DFT results

rev-vdW-DF2 gives Hf(NH₃) adsorbed on the Hf/N termination of HfN(100) (remark: this method missed its lab check; the program warned about an electronic state) a formation energy with respect to solid Hf and gas-phase NH₃ of 1.19 eV.
RPBE//rev-vdW-DF2 predicts that Ru(cod)(CO) adsorbed on Ru(0001) (cod: 1,5-cyclooctadiene) (remark: the same calculation in rev-vdW-DF2 missed its lab check) has an E_form using solid Ru and CH₄, H₂O and H₂ gases as references of 10.71 eV.
HSE06 (relaxed in HSE06) predicts that F interstitial in amorphous Ga-Zn-O (Ga:Zn = 2:1) (fluoride site in the -1 state, F bound to 2 Ga (1.98, 2.04 Å), EF at the CB edge, ref. ½F₂) (remark: a learned potential made the glass; not checked against measurements; one site in one model) has an energy required to form the defect in charge state -1 of -3.27 eV.
DD-PBE0 predicts that V_O(2H) in amorphous InGaZnO₄ obtained with a 270 K/ps quench (mean over sites, EF = Ec, versus ½O₂ and ½H₂) (remark: a learned potential made the glass; not checked against measurements) has an energy required to form the defect in charge state +2 of 3.44 eV and an energy required to form the defect in charge state 0 of 3.64 eV.
HISS predicts that the hydrogen interstitial (H_i) in the vicinity of the interface between HfO₂/SiO₂ and Si₀.₇₅Ge₀.₂₅(001) coherently strained to silicon (1.6 Å into the amorphous SiO2 from interface 1, the upper (001) face of Si0.75Ge0.25 against SiO2, bonded to 1 O at charge +1, bonded to 1 Si at charge -1, Fermi level at the VBM of Si0.75Ge0.25, against H2 molecules) (remark: one site in one model; a lower state of another sort isn't counted; its depth differs with its charge; not checked against measurements) has a formation energy of the +1 charge state of 1.09 eV.
HSE06 (relaxed in HSE06) predicts that one F atom replacing one O atom in amorphous Ga-Zn oxide (Ga:Zn atomic ratio 1:2) (O site, pre-defect bonds 1.83/1.85 Å to Ga and 1.99 Å to Zn, EF = EC, vs. ½F₂ and ½O₂) (remark: a learned potential made the glass; not checked against measurements; one site in one model) has an energy required to form the defect in charge state +1 of 0.05 eV and an energy required to form the defect in charge state -1 of 0.92 eV.
HSE06 hybrid DFT gives F on O's site in amorphous In-Ga oxide (In:Ga = 1:1) (mean over 3 sites with 1 In + 2 Ga around the defect's anion, Fermi level at the conduction band minimum, against ½F2 and ½O2) (remark: a learned potential made the glass; not checked against measurements; some sites trap no further electrons) an energy required to form the defect in charge state +1 of -0.30 eV.
RPBE//rev-vdW-DF2 gives atomic Si adsorbed on Al/Ni-terminated NiAl(110) (remark: the same calculation in rev-vdW-DF2 missed its lab check) a formation energy with SiH₄(g) and H₂(g) as reference states of 0.29 eV.
RPBE//rev-vdW-DF2 gives the cyclo[C(CH)CCHCHCH] ring adsorbed on Si-terminated IrSi(011) (b < a < c setting) (remark: the same calculation in rev-vdW-DF2 missed its lab check) a formation energy with CH₄(g) and H₂(g) as reference states of 8.48 eV.
r2SCAN+rVV10//rev-vdW-DF2 predicts that CH₂OH adsorbed on the N/Ti termination of TiN(100) (remark: the same calculation in rev-vdW-DF2 missed its lab check) has an energy of formation from CH₄(g), H₂O(g) and H₂(g) of 1.13 eV.
r2SCAN+rVV10//rev-vdW-DF2 predicts that CH₃NCNCH₂ on the Si-terminated (111) surface of CoSi₂ (remark: the same calculation in rev-vdW-DF2 missed its lab check) has an energy of formation from CH₄(g), NH₃(g) and H₂(g) of 4.49 eV.
rev-vdW-DF2 gives BBB on the Al-terminated (110) surface of Al₃Ti (remark: this method missed its lab check; the surface itself rearranges) a formation energy with BH₃(g) and H₂(g) as reference states of -1.94 eV.